PET-OMat-S (machine-learned potential) predicts that monoclinic AgAl₂S₃I [#8] has a formation enthalpy of -0.8 eV per atom.